Calculated properties

According to rev-vdW-DF2 with spin-orbit coupling, a 5-layer stack of WSe2 in AbA CaC BcB CbC BcB stacking (stacking notation starts at the bottom, capitals mark anions) (remark: not checked against measurements) has a calculated E$_g$ of 0.9 eV.
At the DFT-HSE06 level, interstitial H in a stack of monoclinic HfO2(010) between Pt(111) electrodes (1.7 Å from the electrode's outer plane at interface 1, 9.4×10¹³ per cm²) (remark: one site in one model; run without spin; only its sign was checked against measurements) shows a ΔΦ$_e$, positive for increasing effective work function of -0.05 eV.
At the ωB97X-D3(BJ) level, gaseous NiH(acac)⁺ (doublet, cation of: (acetylacetonato)hydridonickel) shows a q$_{Hirshfeld}$(Ni) of 0.62 e, a Hirshfeld atomic charge of the terminal H on the Ni centre of 0.10 e, a q$_{Hirshfeld}$(acac) of 0.28 e, a Hirshfeld N$_α$ − N$_β$ for the Ni atom of 0.93, a Hirshfeld spin on the terminal H bound directly to the central Ni of -0.11 and a Hirshfeld spin population on the acetylacetonato ligand of 0.18.
At the DFT-r2SCAN level, R3m InGaZnO$_4$ with 25% of the Zn atoms replaced by Ca (3.1×10²¹ cm⁻³) (crystalline, Ga and Zn in distinct layers, ordered neutral dopants, lattice constants fixed at pristine r2SCAN values, SOC neglected) (remark: not checked against measurements) shows a ΔE$_V$ on doping (host-core aligned) of -0.251 eV, a spectral weight retained by the valence band edge of 77 %, a proportion of the VBM wavefunction residing on Ca of 1.8 %, a doping-induced conduction band edge shift (aligned at the host cores) of 0.159 eV, a conduction-band-edge spectral weight after doping of 93 % and a percentage contribution of calcium to the conduction band minimum (CBM) of 0.8 %.
At the HSE06 on r²SCAN geometries level, an O atom (bonded to 3 In; 3.21 Å from the defect) at interstitial H (charge -1; as H on metal; nearest metals In at 1.7 Å, In at 2.1 Å, In at 3.1 Å, In at 3.5 Å and Ga at 4.0 Å) in amorphous In-Ga-Zn oxide (In:Ga:Zn = 3:1:1) (remark: such values missed their lab check; a learned potential made the glass; usually not the lowest form at this charge; includes a lasting rearrangement of the glass) shows an oxygen-17 quadrupolar coupling C_Q of 5.38 MHz.
At the PBE0-D3(BJ)//ωB97X-D3(BJ) level, the gas-phase dissociation CH3Br → CH3 + Br (remark: not checked against measurements) shows a BDE(0 K) of 2.94 eV.
At the HSE06 on r²SCAN geometries level, an H atom (neighbours In at 1.91 Å (which has 5 O), In at 2.13 Å (5 O), In at 2.44 Å (5 O); nearest O at 2.61 and 2.68 Å) at an O vacancy holding one H (charge +1; as H on metal; the missing O was bonded to 4 In; nearest metals In at 2.2 Å, In at 2.3 Å, In at 2.4 Å, In at 2.5 Å and In at 3.7 Å) in amorphous In-Ga oxide (In:Ga = 1:1) (remark: such values missed their lab check, which had only other elements; a learned potential made the glass) shows an electric quadrupole coupling constant C_Q of the ²H nucleus of 0.045 MHz and an EFG asymmetry parameter η of 0.37.
According to rev-vdW-DF2//r²SCAN+rVV10, the reaction Ru(EtCp)* + H2 → RuH* + EtCpH on AlN(0001), with NH2 on three in four of the top Al atoms and NH3 on the rest, carrying the product of N-H* + Ru(EtCp)2 → N-Ru(EtCp)* + EtCpH (1.00 nm² cell) (remark: not checked against measurements; a structure isn't fully relaxed; the polar slab has an unscreened field; the precursor's own reaction is doubtful; the reference surface relaxed to a lower form) has a ΔE$_r$ for non-interacting reactants going to non-interacting products of 3.49 eV and an energy required to desorb the gaseous product of 2.46 eV.
According to ωB97X-D3(BJ), gaseous CrO2(OH)2⁻ (doublet, anion of: dihydroxodioxochromium) has a q$_{Hirshfeld}$(Cr) of 0.61 e, a stockholder (Hirshfeld) charge on each O atom attached solely to the central Cr of -0.47 e, a Hirshfeld charge per hydroxo ligand of -0.33 e, a Hirshfeld N$_α$ − N$_β$ for the Cr atom of 1.00, a spin population (Hirshfeld) of each terminal oxygen attached to the central chromium of -0.04 and a lowest Hirshfeld spin on a single OH ligand of 0.03.
At the a mean-field microkinetic model on rev-vdW-DF2 (worse than guessing on published processes) level, the thermal ALD cycle RuCl4 / purge / CH3OH / purge for Ru on Ru(0001) (doses: 10 Pa for 2 s then 100 Pa for 10 s, with 5 s purges) (remark: this model missed its lab check; by-products leave only because the model's crowding weakens their binding; unlimited, CVD-like growth from an endless supply of gas) shows a net number of Ru atoms deposited per unit area per cycle at 300 °C of 2.1 atoms/nm².
According to rev-vdW-DF2 on r²SCAN+rVV10 geometries, single Ag atom on freestanding monolayer h-BN with a tetravacancy (one N and its three nearest neighbours missing) (remark: not checked against measurements; leaving the opening costs more) has an E$_b$ for penetration through the sheet, from the landing site of 0.03 eV.
At the DFT-PBEsol level, randomly placed interstitial H atoms in Mo (Im-3m) (6.0 per 100 lattice sites) shows a ρ$_{calc}$ of 10.4 g/cm^3 and a ΔV/V$_0$ vs. the defect-free crystal with equal site count (uncertainty ≥ 0.5 percentage points) of 1.2 %.
At the r²SCAN-D4//PBE0-D3(BJ) level, the gas-phase reaction Zr(OMe)4(NCMe) → Zr(OMe)4 + MeCN (NCMe: acetonitrile) (remark: not checked against measurements) shows a bond dissociation enthalpy at 298 K of 29.0 kJ mol⁻¹.
According to transition-state theory on optB88-vdW//r²SCAN+rVV10, the reaction O-H* + MoO2Br2 → O-MoOBr2(OH)* on amorphous TiO$_2$ surface bearing 4.1 OH groups per nm² (cell footprint 1.46 nm², gas pressure set to 10 Pa) (remark: r2SCAN+rVV10 missed its lab check on sticking probabilities; a higher saddle may lie on the way; an unconfirmed saddle; from a constrained structure, not a true saddle; one patch of a glass that a learned potential made; with estimated vibrations) has a log10 of the rate constant from the adsorbed state in s⁻¹ at 250 °C of 5.3.
According to LAK on r²SCAN geometries, an In atom (with a share of the trapped electrons; neighbours O at 2.08, 2.12, 2.22 and 2.33 Å; nearest metal In at 2.79 Å; 2.96 Å from the defect) at interstitial H (charge -1; as a hydroxyl; nearest metals Zn at 2.4 Å, Zn at 2.5 Å, Zn at 2.6 Å, Zn at 2.6 Å and Zn at 2.7 Å) in amorphous In-Zn mixed oxide with a molar In-to-Zn ratio of 1:3 (remark: such values missed their lab check, which had only other elements; a learned potential made the glass; it may ionize in a larger cell; metals trap two of the electrons, and in HSE06 such forms are almost never as stable as charge +1) has a quadrupole coupling constant C_Q of ¹¹⁵In of 194 MHz and an EFG asymmetry parameter η of 0.72.
At the DFT-HSE06 level, zinc- and hafnium-codoped wurtzite Al$_{0.75}$Sc$_{0.25}$N, with 4.17% and 4.17% of cation sites occupied, respectively (fully relaxed Al$_{32}$Sc$_{12}$Hf$_2$Zn$_2$N$_{48}$ supercell, one special quasi-random structure) (remark: this method missed its lab check) shows a calculated E$_g$ (counting any defect levels) of 4.2 eV.
At the ωB97M(2)//PBE0-D3(BJ) level, the gas-phase reaction Sb(SH)3 → Sb(SH)2 + SH (remark: not checked against measurements) shows a bond dissociation enthalpy at 298 K of 251.9 kJ mol⁻¹.
According to r²SCAN+rVV10, an O atom (bonded to Mo, and to Rh of the surface; one of 2 alike) of intact adsorbed MoO2Cl2 on clean Rh(111) surface (θ = 1.01 nm⁻²) (remark: at best metastable, as a reacted form is lower) has an O-Mo bond distance of 1.77 angstrom, an oxygen–rhodium bond distance to the surface of 2.07 angstrom and a height above the topmost non-hydrogen atom of the adsorbate-free surface of 2.2 angstrom.
According to transition-state theory on rev-vdW-DF2//r²SCAN+rVV10, bis(cyclopentadienyl)cobalt adsorbed on amorphous SiO$_2$ with a methylated surface, used as a model of SiOCH, having 2.8 Si-CH$_3$ and 1.4 OH per square nanometer (cell footprint 1.45 nm², gas pressure set to 10 Pa) (remark: not checked against measurements; one patch of a glass that a learned potential made; the slab may have a lower form) has a base-10 logarithm of the equilibrium fractional coverage of the intact adsorbate at 250 °C, without reactions of -8.2.
At the DFT-PBEsol level, rutile-type TiO$_2$ with 2 substitutional Al on the Ti sublattice and 1 vacancy on the O sublattice per 16-formula-unit cell (lowest-energy config. found, (101) film, ε$_{biaxial}$ = -2%, SG P1) (remark: not checked against measurements; the rutile cell can't hold a distortion that may lower it; for one orientation of the dopants) shows a lowest Γ-point optical phonon frequency (47-atom cell, no LO-TO splitting) of 42 cm-1 and a frequency of the hardest optical Γ mode in the 47-atom cell with no LO-TO correction of 901 cm-1.
At the DFT-PBEsol level, wurtzite AlN with Ga on 12.5% of the cation sites and Lu on 12.5% of the cation sites (stress-free, one quasi-random Al36Ga6Lu6N48 cell, single domain) (remark: not checked against measurements) shows a stress-form piezoelectric constant (e33) of 1.65 C/m², a stress-form piezoelectric constant (e31) of -0.64 C/m², a stress-form piezoelectric constant (e15) of -0.34 C/m² and a clamped-film piezoelectric coefficient e$_{31}$,f of -1.30 C/m².
According to DFT-PBEsol, rutile-type TiO$_2$ with 2 substitutional Al on the Ti sublattice and 1 vacancy on the O sublattice per 16-formula-unit cell (lowest-energy config. found, fully strained (100) epi film on RuO$_2$, SG P1) (remark: not checked against measurements; the rutile cell can't hold a distortion that may lower it) has a deformation energy vs. the unstressed lattice of 79.9 meV per formula unit, an average in-plane stress σ$_{avg}$ (> 0 for tension) of 6.2 GPa, an imposed in-plane lattice strain via the basal cell edge (+ = tensile) of -2.48 % and a strain applied to the film plane via the c lattice parameter (tension positive) of 5.49 %.
At the ωB97M-V//ωB97X-D3(BJ) level, gaseous Zr(vinyl)(OMe)3 (name: trimethoxo(vinyl)zirconium) (remark: the ion is at best metastable) shows a Zr 4d character of the excess-electron orbital in the relaxed anion of 63 %, a Zr 5s character of the excess-electron orbital in the relaxed anion of 21 %, a C 2p character of the excess-electron orbital in the relaxed anion of 6 %, an O 2p character of the excess-electron orbital in the relaxed anion of 4 % and an RMS orbital radius of the additional electron in the relaxed negative ion of 2.1 angstrom.
According to HSE06 on r²SCAN+rVV10 geometries, polar orthorhombic (Pca21) ZrO$_2$ with Lu on 6.25% of the cation sites and Nb on 6.25% of the cation sites (stress-free, single Zr$_{28}$Lu$_2$Nb$_2$O$_{64}$ special quasirandom structure, collective polarization reversal through the nonpolar tetragonal intermediate) has a calculated E$_g$ (at the transition state) of 4.8 eV.
At the DFT-HSE06 level, Ce-doped wurtzite Zn$_{0.67}$Mg$_{0.33}$O with Ce on 2.08% of cation sites and charge-compensating vacancies on 2.08% of cation sites (fully relaxed Zn$_{30}$Mg$_{16}$CeO$_{48}$ supercell, one special quasi-random structure) (remark: this method missed its lab check) shows a calculated E$_g$ (counting any defect levels) of 3.1 eV.
According to RPBE on r²SCAN geometries, Co diffusion by exchange with a vacancy in Ti$_2$AlC (No. 194) (substitutional on the Al site, paired with V_Al) (remark: the same calculation in r2SCAN missed its lab check; a lower path may be missing) has an activation energy of diffusion at a fixed vacancy concentration of 0.61 eV.
At the ωB97M-V//r²SCAN+rVV10 level, the reaction H* + H* → H2(g) (recombinative desorption) at the two atoms of one dimer (C-H and C-H) on H-covered diamond(001)-2×1 (1.01 nm² surface cell) (remark: r2SCAN+rVV10 missed its lab check on barriers; a spin crossing wasn't calculated; its electronic state is in doubt; the saddle may be that of another motion) shows an activation barrier of 4.88 eV, a reverse barrier from the adsorbed products of 1.02 eV and an energetic span δE, max(E$_j$ − E$_i$) with state j after state i, desorption included of 5.04 eV.
According to DFT-r2SCAN, a Si vacancy near the interface of pseudomorphic Si0.5Ge0.5 on Si(001) (0.7 Å into the Si from interface 1, at a site bonded to 1 Ge + 3 Si) (remark: one site in one model; one charge is only metastable; the same calculation in HSE06 missed its lab check) has an energy of the +2/+1 transition level relative to the valence-band edge of Si$_{0.5}$Ge$_{0.5}$ of -0.45 eV.
According to rev-vdW-DF2, the reaction of adsorbed AlH$_3$F with adsorbed WOF$_3$ to form adsorbed WHOF$_3$ and AlH$_2$F on W(110) (remark: the saddle is only one stage's, and another may be higher; DFT didn't follow the whole path) has a d(Al–H) at the transition state for the bond being cleaved of 2.91 angstrom, a H-W bond length in the transition state (forming bond) of 1.93 angstrom, a TS imaginary mode frequency with a frozen slab (absolute value) of 488 cm-1, a net adsorbate charge at the transition state from Bader analysis of -1.66 e and a ZPE difference between transition state and initial state of -0.04 eV.
According to DFT-r2SCAN, polar orthorhombic (Pca21) ZrO2 with Sr on 3.12% of the cation sites and compensating vacancies on 1.56% of the O sites (clamped to the polar phase's (111) plane at +3% biaxial strain, in its own lowest orientation, one quasi-random Zr31SrO63 cell) (remark: not checked against measurements) has an energy relative to the polar orthorhombic Pca2_1 film of 0.0 meV per formula unit.
At the PBE0-D3(BJ) level, the gas-phase reaction VO(OiPr)3 → V(OiPr)3 + O shows a V-O bond distance to the departing ligand in the reactant complex of 1.569 angstrom, a Wiberg-Mayer bond order to the leaving group (total) of 1.98, a relaxed force constant of the bond that breaks of 841 N/m, a Σq_Bader over the atoms of the leaving ligand, reactant state of -0.82 e and an unrelaxed electronic dissociation energy of 678 kJ mol⁻¹.
At the ωB97M-V//ωB97X-D3(BJ) (ωB97X-V for some structures) level, the gas-phase oxidative addition MoCp(CO)(NO) + HCl → MoHCpCl(CO)(NO) (remark: this method missed its lab check on activation energies) shows an enthalpy of activation at 298 K (singlet pathway, from separated reactants) of -62.1 kJ mol⁻¹.